According to rev-vdW-DF2, I in place of one Rh atom 4.3 Å below the Al/Rh-terminated RhAl(110) surface has a height of I above the clean surface's top atoms of -4.02 Å, a displacement of I from the lattice site of 0.31 Å, a distance from I to the nearest Al of 2.75 Å, a distance from I to the nearest Rh of 2.77 Å, a Bader charge of I of -0.72 e and a largest displacement of a host atom of 0.41 Å. According to rev-vdW-DF2, one iodine atom incorporated in delta-phase Ni$_2$Si at the silicon lattice site 0.6 Å below the (100) surface terminated by nickel (shortest axis b, longest axis c, iodine relaxes out of the lattice site) has a height of I above the clean surface's top atoms of 1.01 Å, a displacement of I from the lattice site of 1.62 Å, a distance from I to the nearest Ni of 2.52 Å, a Bader charge of I of -0.15 e and a largest displacement of a host atom of 0.17 Å.